Computed values

With r2SCAN-D4//ωB97X-D3(BJ), we obtain for GaOBr → GaBr + O (gas phase) (remark: not checked against measurements) a BDE at 0 K of 3.30 eV.
With PBE0-D3(BJ)//ωB97X-D3(BJ), we obtain for ZrOI2 → ZrOI + I (gas phase) (remark: not checked against measurements) a BDE at 0 K of 3.62 eV.
With ωB97M-V//ωB97X-D3(BJ), we obtain for the gas-phase dissociation AlH2(hmds) → AlH(hmds) + H (hmds: bis(trimethylsilyl)amido) (remark: not checked against measurements) a BDE at 0 K of 3.67 eV.
Calculations on the gas-phase dissociation MoCp2Me2 → MoCpMe2 + Cp with ωB97M-V//ωB97X-D3(BJ) (remark: not checked against measurements; a ground state's spin is unsure) yield a BDE at 0 K of 3.64 eV.
Calculations on gas-phase GeH(OH) fragmentation yielding GeH and OH with B2GP-PLYP-D3(BJ)//ωB97X-D3(BJ) (remark: not checked against measurements) yield a BDE at 0 K of 4.28 eV.
Calculations on the gas-phase dissociation OiPr → iPr + O (parent molecule: isopropoxyl radical) with r2SCAN-D4//ωB97X-D3(BJ) (remark: not checked against measurements) yield a BDE at 0 K of 3.91 eV.
With r2SCAN-D4//ωB97X-D3(BJ), we obtain for ScH3 → ScH2 + H (gas phase) (remark: not checked against measurements) a BDE at 0 K of 2.91 eV.
With r2SCAN-D4//ωB97X-D3(BJ), we obtain for the gas-phase dissociation Sn(CH2Ph)Cl3 → Sn(CH2Ph)Cl2 + Cl (remark: not checked against measurements) a BDE at 0 K of 3.52 eV.
With r2SCAN-D4//ωB97X-D3(BJ), we obtain for the gas-phase dissociation SH(OMe) → S(OMe) + H (remark: not checked against measurements) a BDE at 0 K of 3.14 eV.
With r2SCAN-D4//ωB97X-D3(BJ), we obtain for GeOBr2 → GeBr2 + O (gas phase) (remark: not checked against measurements) a BDE at 0 K of 3.52 eV.
With CCSD(T)//ωB97X-D3(BJ), we obtain for VH4 → VH3 + H (gas phase) (remark: not checked against measurements) a BDE at 0 K of 1.79 eV.
With r2SCAN-D4//ωB97X-D3(BJ), we obtain for the reaction CuI(g) → Cu(g) + I(g) (remark: not checked against measurements; includes a large, rough spin-orbit shift) a BDE at 0 K of 2.84 eV.
Calculations on the gas-phase dissociation GeMe(NH2) → Ge(NH2) + CH3 with CCSD(T)//ωB97X-D3(BJ) (remark: not checked against measurements) yield a BDE at 0 K of 2.74 eV.
Calculations on the gas-phase dissociation SiCl(OMe) → SiCl + OCH3 with CCSD(T)//ωB97X-D3(BJ) (remark: not checked against measurements) yield a BDE at 0 K of 4.84 eV.
Calculations on SeO2F → SeOF + O (gas phase) with ωB97M-V//ωB97X-D3(BJ) (remark: not checked against measurements) yield a BDE at 0 K of 2.36 eV.
With r2SCAN-D4//ωB97X-D3(BJ), we obtain for gas-phase InH(NH2) fragmentation yielding InH and NH2 (remark: not checked against measurements) a BDE at 0 K of 1.70 eV.
With ωB97M-V//ωB97X-D3(BJ), we obtain for the gas-phase dissociation i-C3F7OCH3 → (CF3)2CFOCH2 + H (parent molecule: heptafluoroisopropyl methyl ether) (remark: not checked against measurements) a BDE at 0 K of 4.24 eV.
With CCSD(T)//ωB97X-D3(BJ), we obtain for HfOCl2 → HfOCl + Cl (gas phase) (remark: not checked against measurements) a BDE at 0 K of 4.95 eV.
With ωB97M-V//ωB97X-D3(BJ), we obtain for the reaction LuBr(g) → Lu(g) + Br(g) (remark: not checked against measurements; includes a large, rough spin-orbit shift; an atom's spin-orbit lowering may be too small) a BDE at 0 K of 4.85 eV.
Calculations on the gas-phase dissociation BCl(NEtMe) → BCl + NEtMe with r2SCAN-D4//ωB97X-D3(BJ) (remark: not checked against measurements) yield a BDE at 0 K of 3.83 eV.
Calculations on InH2(OH2) → InH(OH2) + H (gas phase) with CCSD(T)//ωB97X-D3(BJ) (remark: not checked against measurements) yield a BDE at 0 K of 1.46 eV.
With r2SCAN-D4//ωB97X-D3(BJ), we obtain for SnOF2 → SnF2 + O (gas phase) (remark: not checked against measurements) a BDE at 0 K of 2.09 eV.
Calculations on gas-phase CF3CH2OCF2CHF2 fragmentation yielding CHF2CF2OCH2 and CF3 (parent molecule: 1,1,2,2-tetrafluoroethyl 2,2,2-trifluoroethyl ether) with PBE0-D3(BJ)//ωB97X-D3(BJ) (remark: not checked against measurements) yield a BDE at 0 K of 3.88 eV.
Calculations on the gas-phase dissociation GaH2(OH) → GaH(OH) + H with B2GP-PLYP-D3(BJ)//ωB97X-D3(BJ) (remark: not checked against measurements) yield a BDE at 0 K of 3.28 eV.